Computed values

formula & space group & system & method & remark & calculated band gap [eV] \\
\hline
YbAu₂ & I4/mmm & - & DFT (LDA) & 4f levels left out & 0.00 \\
In2PSb & P-3m1 & (10-10) surface, 3.4 Å film & TM & - & 0.00 \\
Au₅Cu₄ & - & film with its surfaces parallel to the (001) planes, approx. thickness 7 Å, Ag instead of the outermost Au & SOGGA & - & 0.00 \\
Na₂Li₂IrO₄ & C2/m & (001) surface, t_film = 18.0 Å & r2SCAN+rVV10 & - & 0.00 \\
Rb₂O & - & film with its surfaces parallel to the (101̄0) planes, slab thickness of about 14 Å & DFT (LDA) & - & 0.15 \\
YAgSe₂ & P3̄m1 & (112̄0) surface, t_film = 12.1 Å & HISS & - & 2.72 \\
KPrTe₂ & R3̄m & - & DFT (r2SCAN) & - & 0.00 \\
KTlCl₂ & Fm3̄m & - & hybrid DFT (HSE06) & - & 4.81 \\
ScPt₂Zn & P4/mmm & - & HSEsol & - & 0.00 \\
CaNbBi₂O₈ & Cmmm & - & mTASK & - & 0.00 \\
NbV₃O₁₀ & Pm & - & DFT (PBEsol) & - & 1.53 \\
WAu & Pm-3m & (110) surface, 18.1 Å film & optB88-vdW & - & 0.00 \\
Ba2Se3 & P-1 & (010) surface, 19.6 Å film & HISS & - & 2.56 \\
Co4Fe3Ni & P-6m2 & - & PBEsol+DMFT & - & 0.00 \\
Sc3InN4 & I4/mmm & - & hybrid DFT (HSE06) & - & 1.62 \\
MoPt2 & Immm & (110) surface, 13.5 Å film & v2-sregTM & - & 0.00 \\